pristine (0001) face of beta-Si3N4, band of the antisymmetric C-H stretch of CH2 bonded to C and N (one mode per cell) at the reacting site after the step Hf(NEtMe)4 → Hf(NEtMe)3* + NEtMe*, computational cell 1.5 nm² in area by rev-vdW-DF2 (remark: such values missed their lab check in r2SCAN+rVV10; the product may have lower forms) -> harmonic normal-mode frequency 2844 cm^-1
wurtzite beryllium monoxide (P63mc, #186), Ge-for-Be substitution (GeBe), q = +2, defect density 1×10²⁰ cm⁻³, without phonon-carrier scattering, orientational average by HSE06 (partly with r2SCAN force constants) + T-matrix and Boltzmann transport (remark: the same calculation in r2SCAN missed its lab check on dopants that give free carriers; the defect's scattering is probably a little low) -> suppression of the phonon thermal conductivity at 300 K 59 %, 1/κ_defective − 1/κ_pristine at 300 K 3.7 m K/kW
wurtzite AlN co-doped with Mg (4.17% of cation sites) and V (2.08% of cation sites), fully relaxed, single Al45Mg2VN48 SQS by HSE06 (remark: the same calculation in r2SCAN+rVV10 missed its lab check) -> piezoelectric coupling coefficient kt^2 7.3 %
3C-SiC:Te (F-43m, 1.56% of Si sites, [Te] = 7.6×10²⁰ cm⁻³), periodically doped with neutral impurities, r2SCAN cell parameters from before doping, excluding SOC by LAK on r2SCAN geometries (remark: the same calculation in HSE06 missed its lab check) -> Drude effective mass of the dopant-free host with as many conduction electrons, modelled with rigid bands 0.379 m_e, unscreened plasma energy Ep for an equal density of conduction electrons in the frozen band structure of the undoped crystal 2.34 eV
Lu-doped layered hexagonal Al0.67Sc0.33N (16.7% of cation sites, layers held flat), fully relaxed, single Al24Sc16Lu8N48 SQS by r2SCAN+rVV10 -> effective coordination number (ECN) of N 4.4, mean bond length at N sites 2.060 Å
hafnium disilicide (HfSi2) (Cmcm, #63), Si-rich by 0.2 at.% by RPBE + transition-state theory with r2SCAN vibrations (remark: the same calculation in r2SCAN missed its lab check on diffusion in compounds; a lower path may exist) -> diffusion activation energy Q of Hf in the c direction at 300 °C (net atomic transport, not tracer) 3.18 eV, lg D of Hf parallel to c at 100 °C, mass-transport diffusivity rather than tracer diffusivity, D in cm² s⁻¹ -44.8, lg D of Hf parallel to c at 300 °C, mass-transport diffusivity rather than tracer diffusivity, D in cm² s⁻¹ -29.8, lg D of Hf parallel to c at 400 °C, mass-transport diffusivity rather than tracer diffusivity, D in cm² s⁻¹ -25.6
W (Im-3m), interstitial W, W-W dumbbell on W's site, oriented about ⟨1-22⟩ by r2SCAN + dilute-defect thermodynamics with r2SCAN vibrations (remark: not checked against measurements) -> log10 ceq (per lattice site) at 400 °C -74.2
a-SiO2 with a surface OH coverage of 4.1 per nm², reaction [C5H9O2]* + MoO2Cl2 → Cl* + [C5H9O2]MoO2Cl at a full inhibitor layer of pivalic acid (bound by tBuCOOH + OH* → C5H9O2* + H2O; 2.8 per nm²), less one molecule per cell,, 1.45 nm² of surface per supercell by r2SCAN+rVV10 (remark: not checked against measurements; one patch of a glass that a learned potential made; the slab has a lower form) -> ETS relative to the separated reactants 0.98 eV, transition-state energy relative to the adsorbed state 1.64 eV, energy change of reaction from isolated reactants to adsorbed products 0.52 eV, ΔE_rxn (separated reactants → separated products) 0.41 eV
gaseous Ga(NHMe), name: (methylamido)gallium by ωB97M-V without VV10//ωB97X-D3(BJ) -> μ 0.73 D
loss of one H atom from adsorbed N2H4 to the Mo(110) surface, leaving NH2NH* and H* by harmonic transition-state theory on RPBE//rev-vdW-DF2 -> 200 °C forward rate constant, log10(k/s⁻¹) 7.0, 300 °C forward rate constant, log10(k/s⁻¹) 8.0, 400 °C forward rate constant, log10(k/s⁻¹) 8.7, log₁₀(k_−1/s⁻¹), reverse step, per site with θ = 1 for each reacting adsorbate, T = 300 °C -2.5, common logarithm of the reaction probability per molecule striking the surface from the gas at 300 °C -1.7
In-Ga-Zn oxide (amorphous, 3:2:1 metal atomic ratio), O atom (neighbours Zn at 2.06 Å (which has 5 O), In at 2.12 Å (4 O), In at 2.19 Å (5 O), In at 2.26 Å (6 O); 2.67 Å from the defect) at an O vacancy (charge +1; the missing O was bonded to 3 In; nearest metals In at 2.1 Å, In at 2.2 Å, In at 2.3 Å, Ga at 3.0 Å and Ga at 3.4 Å) by r2SCAN (remark: a learned potential made the glass; it may ionize in a larger cell; this form is never the stable one in HSE06) -> local s spin magnetization inside the PAW sphere 0.006 electrons, p-electron spin moment of the atom within its PAW sphere 0.057 electrons
SiH2(ads) on the mixed Ni–Si termination of NiSi(010) (unit cell edges b < a < c) by RPBE//rev-vdW-DF2 (remark: the same calculation in rev-vdW-DF2 missed its lab check) -> reaction energy of formation from gaseous SiH4 and gaseous H2 -0.73 eV
TiSi2(111) surface reaction SiH3Cl* → SiH2Cl* + H* (C54 structure, Si-terminated slab, 10.3 at./nm² of preadsorbed Cl), slab area 1.36 × 10⁻¹⁴ cm² per cell by RPBE//rev-vdW-DF2 (remark: the surface itself rearranges; the layer rearranges into a lower form than its reference; an adsorbed state may be short-lived; the layer has a lower arrangement that the search missed; counts from the reactant's rearranged layer; the top may be too high, as its layer is in a higher form than the reactant's; may include a further rebuilding of the surface) -> reverse activation barrier from the separately adsorbed products 1.56 eV
diamond cubic Si (Fd-3m), interstitial As, charge 0, spin 1/2, about Cs symmetry, nucleus: Si with 4 Si at 2.36 to 2.39 Å, 3.04 Å from the atom with the most spin, mean of 2 alike by r2SCAN on HSE06 geometries (remark: the isotropic part lacks core polarization) -> ²⁹Si a_iso -66.6 MHz, A_dip(²⁹Si) (A∥ = A_iso + 2A_dip) -1.34 MHz
oxygen vacancy in amorphous InGaZnO4 (cooling rate 270 K/ps), 168-atom model no. 3 by HISS + transition-state theory with r2SCAN prefactors (remark: a learned potential made the glass; not checked against measurements; corrected for the glass's own relaxation) -> log10 of the defect diffusivity in cm²/s, charge +2, 100 °C -19.9, log10 of the defect diffusivity in cm²/s, charge +2, 200 °C -15.8, log10 of the defect diffusivity in cm²/s, charge +2, 300 °C -13.2, log10 of the defect diffusivity in cm²/s, charge +2, 400 °C -11.4
an O vacancy with added H and F near the interface of amorphous SiO2 on amorphous InGaZnO4, 5.6 Å into the amorphous SiO2 from interface 1 by HSE06 (remark: one site in one model) -> spin-only total magnetic moment of the supercell, charge state 0 0.00 Bohr magnetons
bare CoSi2(111), ending in a Si-Co-Si trilayer, C atom (bonded to O and W; one of 4 alike) of intact adsorbed W(CO)6, coverage 0.91 per nm² by PBEsol ΔSCF on r2SCAN+rVV10 geometries (remark: its lab check passed, but had no case like this; partly dissociated, with a bond stretched by over 18%; at best metastable, as a reacted form is lower) -> C 1s binding energy (referenced to the Fermi level, calibrated to one measured line) 285.87 eV
AlH(CH3)Cl/NiAl(110) with mixed Al/Ni termination by detailed balance with unit sticking on rev-vdW-DF2 (remark: this method missed its lab check on binding energies) -> log10(kd/s⁻¹) for desorption at 200 °C -2.6, log10(kd/s⁻¹) for desorption at 300 °C 0.8, log10(kd/s⁻¹) for desorption at 400 °C 3.2
free-standing ZrO2(111) (cubic P-43m parent phase, thickness of 5 cation layers), after replacement of 2 O with 2 NH per 45 Å² on each of the two surfaces by one-shot HSE06 on r2SCAN+rVV10 orbitals and geometries (remark: not checked against measurements; the film left that phase as it relaxed, and what it became depends on the search; the bare film was held to its symmetry) -> ΔE per O → NH substitution vs. the bare slab (NH3 in, H2O out, negative if favorable) 0.903 eV
O_i in a-In-Ga-Zn-O (In:Ga:Zn = 1:1:2), at a site where it rests at charge 0 as a peroxide ion, with O bonded to Ga at 1.90 Å, In at 2.47 Å, and O bonded to Ga at 1.89 Å, Zn at 2.03 Å by DD-PBE0 (remark: a learned potential made the glass; not checked against measurements, and a related check on crystals missed; a single hole may be bound too weakly; one site in one model; includes a lasting rearrangement of the glass; a lower form of another sort isn't counted) -> effective correlation energy U -1.85 eV
rutile (titanium(IV) oxide), Cu-for-Ti substitution (CuTi), charge 0, spin 3/2, about C1 symmetry, nucleus: Cu with 6 O at 1.96 to 1.99 Å, part of the defect and with the most spin by r2SCAN on HSE06 geometries (remark: a lower, rearranged state exists) -> spin-up minus spin-down electron count in the atom's Voronoi cell 1.019 electrons
the gas-phase dissociative electron attachment e⁻ + SiCl2(OH2) → SiCl(OH2) + Cl⁻ by r2SCAN-D4//ωB97X-D3(BJ) (remark: not checked against measurements) -> minimum energy thermochemically required for the reaction at 0 K 0.85 eV
BF3 on TiN(111) with the next N layer replaced by a full layer of O, molecular adsorption, coverage 1.08 nm⁻² by r2SCAN+rVV10 (remark: an idealized termination) -> total Bader charge summed over the adsorbate atoms, net of nuclear charge -0.03 e, adsorption-induced work function change 0.18 eV
freestanding (010)-oriented Hf0.5Zr0.5O2 thin film 6 cation layers thick, cut from the ferroelectric orthorhombic Pca2_1 phase, [001] polar axis, Hf and Zr on alternating atomic planes, H2O adsorbed on both surfaces at 4 per 27 Å² each by HSE06 on r2SCAN+rVV10 geometries (remark: not checked against measurements; some molecules are loosely bound and turn easily; sensitive to the arrangement of H) -> magnitude of the vacuum potential step across the slab 0.01 eV, ionisation potential shift relative to the clean slab (measured from the bulk valence band maximum, averaged over the two faces) 0.14 eV